Simulation summary

Task: estimate the DFT-r2SCAN result for Cr3Mo4TiN8 [P3m1] (at 2 GPa).
Answer: volume 9.2 Å³ per atom

Task: estimate the AM05 result for Cs2RbBiF6 [Fm-3m].
Answer: hole mass (harmonic mean over directions) 1.642 m_e

Task: estimate the B3LYP result for GeSiAs2O [Cc].
Answer: calculated smallest direct gap 2.145 eV

Task: estimate the HSE06@PBE result for SnSiO4 [Cmmm].
Answer: calculated smallest direct gap 3.729 eV

Q: What does SevenNet-0 (machine-learned potential) give for Mg2Sb [Fm-3m]?
A: The shear modulus (Hill average) is 10.42 GPa, the Young's modulus (Hill average) is 28.52 GPa, the elastic constant C11 is 48.31 GPa, the elastic constant C12 is 29.92 GPa, the elastic constant C44 is 11.33 GPa and the Poisson's ratio (Hill average) is 0.368.

Task: estimate the GW (G0W0 from PBEsol) result for wurtzite CuCl [P63mc].
Answer: calculated band gap 1.47 eV
In the lab, CuCl (zincblende, F-43m) shows a band gap of 3.4 eV.

Task: estimate the DFT (LDA) result for Zr2HfCa3O9 [Cmmm].
Answer: mean electron mass 0.52 electron masses

Q: What does EAM (force field) give for Pd [Fm-3m]?
A: The longitudinal speed of sound in a polycrystal is 4.659 km/s, the transverse speed of sound in a polycrystal is 2.028 km/s and the elastic Debye temperature is 278.2 K.
In the lab, it shows a longitudinal speed of sound of 4.64 km/s (cubic, 0 K), a transverse speed of sound of 1900 m/s (fcc) and a Debye temperature of 275 K (fcc, 298 K, calorimetric).